{"compound": "InGaZnO4 in a low-density amorphous state at 5.24 g/cm³", "system": "Ga atom (bonded to 5 O; 3.66 Å from the defect) at an O vacancy holding one H (charge -1; as H on metal; the missing O was bonded to 2 In and 1 Zn; nearest metals In at 1.5 Å, In at 1.8 Å, Zn at 2.1 Å, Ga at 3.3 Å and Zn at 3.5 Å)", "method": "HSE06 on r2SCAN geometries", "remark": "such values missed their lab check; a learned potential made the glass; it may ionize in a larger cell; metals trap two of the electrons, and in HSE06 such forms are almost never as stable as charge +1", "⁷¹Ga QCC (C_Q) [MHz]": 14.3}
{"compound": "amorphous GaZnO_x (Ga/Zn = 1/1)", "system": "Ga atom (bonded to 5 O; 3.38 Å from the defect) at an O vacancy holding one H (charge -1; as H on metal; the missing O was bonded to 2 Ga and 1 Zn; nearest metals Ga at 1.8 Å, Ga at 1.8 Å, Zn at 2.4 Å, Zn at 3.0 Å and Zn at 3.3 Å)", "method": "HSE06 on r2SCAN geometries", "remark": "such values missed their lab check; a learned potential made the glass; metals trap two of the electrons", "⁷¹Ga QCC (C_Q) [MHz]": -21.5}
{"compound": "amorphous GaZnO_x (Ga/Zn = 5/1)", "system": "Ga atom (bonded to 4 O; 3.94 Å from the defect) at an O vacancy holding one H (charge +1; as H on metal; the missing O was bonded to 3 Ga; nearest metals Ga at 1.6 Å, Ga at 2.0 Å, Ga at 3.0 Å, Ga at 3.1 Å and Zn at 3.3 Å)", "method": "LAK on r2SCAN geometries", "remark": "such values missed their lab check; a learned potential made the glass; includes a lasting rearrangement of the glass", "⁷¹Ga QCC (C_Q) [MHz]": -10.7}
{"compound": "amorphous Ga2O3", "system": "Ga atom (bonded to 5 O; 2.85 Å from the defect) at interstitial H (charge -1; as a hydroxyl; nearest metals Ga at 2.4 Å, Ga at 2.4 Å, Ga at 2.6 Å, Ga at 2.6 Å and Ga at 2.6 Å)", "method": "r2SCAN", "remark": "such values missed their lab check; a learned potential made the glass; metals trap two of the electrons; includes a lasting rearrangement of the glass; the sign means little, as η is near 1", "⁷¹Ga QCC (C_Q) [MHz]": 8.3, "η (EFG)": 0.90}
{"compound": "amorphous phase of In-Ga-Zn-O with 2:1:3 cation stoichiometry", "system": "Ga atom (bonded to 5 O; to 4 O without the defect; 2.48 Å from the defect) at interstitial H (charge -1; as a hydroxyl; nearest metals Zn at 2.4 Å, Ga at 2.5 Å, Ga at 2.5 Å, Ga at 2.6 Å and Zn at 3.3 Å)", "method": "LAK on r2SCAN geometries", "remark": "such values missed their lab check; a learned potential made the glass; metals trap two of the electrons, and in HSE06 such forms are almost never as stable as charge +1; includes a lasting rearrangement of the glass", "⁷¹Ga QCC (C_Q) [MHz]": -15.5}
{"compound": "amorphous In-Ga oxide (In:Ga = 1:2)", "system": "Ga atom (bonded to 4 O; 3.66 Å from the defect) at an O vacancy (charge 0; the missing O was bonded to 2 Ga; nearest metals Ga at 1.6 Å, Ga at 1.7 Å, Ga at 2.6 Å, In at 3.3 Å and In at 3.5 Å)", "method": "HSE06 on r2SCAN geometries", "remark": "such values missed their lab check; a learned potential made the glass; the sign means little, as η is near 1", "⁷¹Ga QCC (C_Q) [MHz]": -14.0}
{"compound": "amorphous phase of In-Ga-Zn-O with 1:2:1 cation stoichiometry", "system": "Ga atom (bonded to 4 O; 2.97 Å from the defect) at an O vacancy holding two H (charge +2; as one H on metal and a hydroxyl; the missing O was bonded to 1 In, 1 Ga and 1 Zn; nearest metals Zn at 1.9 Å, Ga at 2.1 Å, In at 2.9 Å, Ga at 3.3 Å and Ga at 3.3 Å)", "method": "HSE06 on r2SCAN geometries", "remark": "such values missed their lab check; a learned potential made the glass", "⁷¹Ga QCC (C_Q) [MHz]": 11.5}
{"compound": "amorphous In-Ga oxide (In:Ga = 1:5)", "system": "Ga atom (bonded to 4 O; 3.88 Å from the defect) at interstitial H (charge -1; as H on metal; nearest metals Ga at 1.5 Å, Ga at 2.7 Å, Ga at 2.9 Å, In at 3.2 Å and Ga at 3.3 Å)", "method": "HSE06 on r2SCAN geometries", "remark": "such values missed their lab check; a learned potential made the glass; usually not the lowest form at this charge; includes a lasting rearrangement of the glass", "⁷¹Ga QCC (C_Q) [MHz]": 18.3}
{"compound": "amorphous phase of In-Ga-Zn-O with 3:1:1 cation stoichiometry", "system": "Ga atom (bonded to 4 O; 3.55 Å from the defect) at interstitial H (charge -1; as a hydroxyl; nearest metals In at 2.7 Å, In at 2.7 Å, In at 2.7 Å, In at 2.8 Å and Ga at 3.1 Å)", "method": "HSE06 on r2SCAN geometries", "remark": "such values missed their lab check; a learned potential made the glass; metals trap two of the electrons, and in HSE06 such forms are almost never as stable as charge +1; includes a lasting rearrangement of the glass; the sign means little, as η is near 1", "⁷¹Ga QCC (C_Q) [MHz]": 11.7}
{"compound": "amorphous Ga-Zn oxide (Ga:Zn = 1:5)", "system": "Ga atom (with a share of the trapped electrons; neighbours O at 1.86, 1.90 and 1.92 Å; nearest metal Ga at 2.55 Å; 1.46 Å from the defect) at an O vacancy (charge 0; the missing O was bonded to 2 Ga and 1 Zn; nearest metals Ga at 1.5 Å, Ga at 1.5 Å, Zn at 2.1 Å, Zn at 3.0 Å and Zn at 3.4 Å)", "method": "LAK on r2SCAN geometries", "remark": "such values missed their lab check; a learned potential made the glass; the sign means little, as η is near 1", "⁷¹Ga QCC (C_Q) [MHz]": -17.7, "η (EFG)": 0.93}
{"compound": "amorphous GaZnO_x (Ga/Zn = 2/1)", "system": "Ga atom (bonded to 4 O; 2.95 Å from the defect) at an O vacancy holding two H (charge +2; as one H on metal and a hydroxyl; the missing O was bonded to 2 Ga and 1 Zn; nearest metals Zn at 1.7 Å, Ga at 1.8 Å, Ga at 3.1 Å, Ga at 3.3 Å and Ga at 3.3 Å)", "method": "LAK on r2SCAN geometries", "remark": "such values missed their lab check; a learned potential made the glass; includes a lasting rearrangement of the glass", "⁷¹Ga QCC (C_Q) [MHz]": -18.4}
{"compound": "amorphous InGaO_x (In/Ga = 1/1)", "system": "Ga atom (bonded to 4 O at 1.80 to 1.90 Å), pristine structure from quench run 6", "method": "r2SCAN with semicore states", "remark": "such values missed their lab check; a learned potential made the glass", "⁷¹Ga QCC (C_Q) [MHz]": -25.8}
{"compound": "amorphous In-Ga-Zn oxide (In:Ga:Zn = 1:4:1)", "system": "Ga atom (bonded to 6 O at 1.89 to 2.08 Å), defect-free, quenched sample 7", "method": "r2SCAN with semicore states", "remark": "such values missed their lab check; a learned potential made the glass; the sign means little, as η is near 1", "⁷¹Ga QCC (C_Q) [MHz]": -11.6}
{"compound": "amorphous phase of In-Ga-Zn-O with 1:3:2 cation stoichiometry", "system": "Ga atom (bonded to 5 O; 3.14 Å from the defect) at interstitial H (charge -1; as H on metal; nearest metals In at 1.8 Å, In at 2.3 Å, Ga at 2.4 Å, Ga at 2.7 Å and Ga at 3.1 Å)", "method": "HSE06 on r2SCAN geometries", "remark": "such values missed their lab check; a learned potential made the glass; usually not the lowest form at this charge; includes a lasting rearrangement of the glass", "⁷¹Ga QCC (C_Q) [MHz]": -23.2}
{"compound": "amorphous phase of In-Ga-Zn-O with 3:1:2 cation stoichiometry", "system": "Ga atom (bonded to 4 O; to 5 O without the defect; 1.96 Å from the defect) at an O vacancy (charge +2; the missing O was bonded to 2 In, 1 Ga and 1 Zn; nearest metals In at 1.9 Å, Ga at 2.0 Å, In at 2.6 Å, In at 2.9 Å and Zn at 3.2 Å)", "method": "r2SCAN", "remark": "such values missed their lab check; a learned potential made the glass; includes a lasting rearrangement of the glass", "⁷¹Ga QCC (C_Q) [MHz]": 19.8, "η (EFG)": 0.74}
{"compound": "amorphous InGaO_x (In/Ga = 3/1)", "system": "Ga atom (bonded to 4 O; 3.72 Å from the defect) at an O vacancy holding one H (charge +1; as H on metal; the missing O was bonded to 3 In and 1 Ga; nearest metals In at 2.0 Å, In at 2.1 Å, Ga at 2.1 Å, In at 2.7 Å and Ga at 3.7 Å)", "method": "r2SCAN", "remark": "such values missed their lab check; a learned potential made the glass; the sign means little, as η is near 1", "⁷¹Ga QCC (C_Q) [MHz]": 22.8, "η (EFG)": 0.94}
{"compound": "amorphous phase of In-Ga-Zn-O with 1:1:2 cation stoichiometry", "system": "Ga atom (bonded to 4 O; to 5 O without the defect; 2.43 Å from the defect) at an O vacancy holding two H (charge +2; as one H on metal and a hydroxyl; the missing O was bonded to 1 In, 1 Ga and 2 Zn; nearest metals Zn at 2.0 Å, Zn at 2.0 Å, In at 2.2 Å, Ga at 2.4 Å and Zn at 3.4 Å)", "method": "LAK on r2SCAN geometries", "remark": "such values missed their lab check; a learned potential made the glass", "⁷¹Ga QCC (C_Q) [MHz]": -16.9}
{"compound": "amorphous phase of In-Ga-Zn-O with 2:3:1 cation stoichiometry", "system": "Ga atom (bonded to 4 O; to 5 O without the defect; 2.20 Å from the defect) at an O vacancy (charge +2; the missing O was bonded to 2 In and 2 Ga; nearest metals Ga at 2.2 Å, In at 2.4 Å, In at 2.5 Å, Ga at 3.0 Å and Ga at 3.3 Å)", "method": "LAK on r2SCAN geometries", "remark": "such values missed their lab check; a learned potential made the glass", "⁷¹Ga QCC (C_Q) [MHz]": -14.2}
{"compound": "amorphous phase of In-Ga-Zn-O with 2:1:2 cation stoichiometry", "system": "Ga atom (bonded to 4 O; 3.45 Å from the defect) at interstitial H (charge -1; as a hydroxyl; nearest metals Zn at 2.3 Å, Zn at 2.4 Å, In at 2.4 Å, Zn at 2.5 Å and Ga at 3.3 Å)", "method": "HSE06 on r2SCAN geometries", "remark": "such values missed their lab check; a learned potential made the glass; it may ionize in a larger cell; metals trap two of the electrons, and in HSE06 such forms are almost never as stable as charge +1", "⁷¹Ga QCC (C_Q) [MHz]": 7.9}